formula	case	method	remark	result
unsupported 6-cation-layer HfO2 (100) slab cleaved from the antipolar Pbca phase	clean slab, indexed to a 10.0 × 5.2 × 5.0 Å bulk cell	LDA on r2SCAN+rVV10 geometries	not checked against measurements; it may have no barrier to the lower form; only metastable	surface energy γ (mean of both faces) 2.17 J/m²; relative energy with the bulk monoclinic (P21/c) phase set to zero 622.0 meV per cation; vacuum-level difference ΔE_vac between the two sides (absolute value) 0.00 eV
SiO2 on the (001) surface of Si0.75Ge0.25 constrained in plane to the silicon lattice	Ge atom (bonded to 3 Si at 2.42 to 2.59 Å and 1 Ge at 2.43 Å; 3.6 Å from the defect's centre; 6.5 Å into the Si0.75Ge0.25 from the other interface) at a Si vacancy (charge -1; spin moment 1 μB; 8.9 Å into the Si0.75Ge0.25 from the interface) in a stack	HSE06 hybrid DFT	one small model of the interface; the alloy is an ordered stand-in	ground-state intrinsic atomic orbital (IAO) charge on the germanium atom -0.12 e
amorphous Ga-Zn-O with Ga:Zn = 5:1	O atom (bonded to 2 Ga and 2 Zn at 1.85 to 2.13 Å), non-defective cell, melt-quench realization 6	r2SCAN meta-GGA	such values missed their lab check; a learned potential made the glass	C_Q (e²qQ/h) of ¹⁷O 3.66 MHz; EFG asymmetry parameter η 0.74
amorphous Ga-Zn-O with Ga:Zn = 1:2	Zn atom (bonded to 4 O; 3.52 Å from the defect) at interstitial H (charge +1; as a hydroxyl; nearest metals Ga at 2.5 Å, Zn at 2.5 Å, Zn at 2.8 Å, Ga at 3.0 Å and Zn at 3.3 Å)	LAK on r2SCAN geometries	such values missed their lab check; a learned potential made the glass; includes a lasting rearrangement of the glass	C_Q(⁶⁷Zn) 34.2 MHz
Si₂Ge≡Ge• centre near the SiO2/relaxed Si0.25Ge0.75(001) interface	0.9 Å into the Si0.25Ge0.75 from interface 1, total charge 0, reaction: Ge• + HF → Ge-F + H	HISS	one path at one site in one model; an end point may not be fully relaxed; not checked against measurements	total-energy change from separated reactants to separated products 1.02 eV
InGaZnO4 in the R3m structure with 11.1% Y occupancy of the Zn positions (dopant density 1.4×10²¹ cm⁻³)	crystal with separate Ga and Zn layers, neutral dopants in a periodic supercell, undoped r2SCAN lattice parameters, without SOC	TASK on r2SCAN geometries	not checked against measurements	doped-to-undoped band velocity ratio at the Fermi surface, corrected for supercell band folding 1; unfolded spectral weight at the Fermi wave vector kF 97 %; relative Y weight in the band's Fermi-surface states 0.9 %; projection of the pristine host band onto the atom the dopant replaces, at the Fermi surface 0.8 %
O-substituted wurtzite AlN (anion-site fraction 6.25%) with compensating cation vacancies (cation-site fraction 2.08%)	(0001) film at +2% biaxial strain, Al47N45O3 cell, uniform polarization reversal through the layered hexagonal structure	DFT-LDA	not checked against measurements	polarization switching barrier 228.4 meV per formula unit; energy offset of the reversed-polarization state from the starting state, without dopant migration 0.0 meV per formula unit
aqueous cleavage of the Si-O bond of Si(NH2)3-OSiH3 (a cluster model of silicon oxynitride) by HO2⁻ (keeping its O-O bond)	3 extra explicit H2O, [etchant] = 1 M, associative pathway	PBE0-D3(BJ)/SMD//B3LYP-D4	this method missed its lab check; probably overstates the barrier, as another protonated group would leave first	overall free-energy barrier ΔG‡ (25 °C, largest climb from the reactants or any earlier minimum) 72.9 kJ mol⁻¹; per-bond log10 TST rate (rate in s⁻¹) for 1 M etchant at T = 25 °C 0.0